According to HSE06, monoclinic CrPbF₄ (space group C2/m, #12) has a magnetization M of 0.67 μB/atom.
At the rVV10 level, monoclinic VZrHfTe₆ (space group Cm, #8) (ferromagnetic (001) sheets with alternating magnetization) shows a magnetization M of 0.00 μB/atom.